4H-SiC in P63mc, Au on Si's site, 4H polytype, charge -1, spin 1, on the hexagonal site of Si, about Cs symmetry, nucleus: Si with 4 C at 1.82 to 1.89 Å, 3.16 Å from the atom with the most spin
functional: DD-PBE0 on HSE06 geometries
remark: the ground state is unsure; the isotropic part lacks core polarization
²⁹Si isotropic hyperfine coupling constant: 6.86 MHz
anisotropic part b of the silicon-29 hyperfine interaction (where A∥ = a + 2b): 0.20 MHz

diamond cubic Si in Fd-3m, #227, Se–Se complex (SeSi–SeSi), charge +1, spin 1/2, about D3d symmetry, nucleus: Si with 4 Si at 2.35 to 2.36 Å, 4.45 Å from the atom with the most spin, mean of 6 alike
functional: DD-PBE0 on HSE06 geometries
remark: probably depends on the cell's size; sensitive to the k-mesh; rough, as it's sensitive to the k-mesh; the isotropic part lacks core polarization
²⁹Si isotropic hyperfine coupling constant: -9.22 MHz
anisotropic part b of the silicon-29 hyperfine interaction (where A∥ = a + 2b): 0.04 MHz

beta-Si₃N₄, substitutional Re impurity at the Si site (ReSi), charge +1, spin 1, about Cs symmetry, nucleus: Si with 4 N at 1.73 to 1.76 Å, 3.25 Å from the atom with the most spin, mean of 2 alike
functional: r2SCAN on HSE06 geometries
remark: the isotropic part lacks core polarization
²⁹Si isotropic hyperfine coupling constant: -16.3 MHz
anisotropic part b of the silicon-29 hyperfine interaction (where A∥ = a + 2b): -1.36 MHz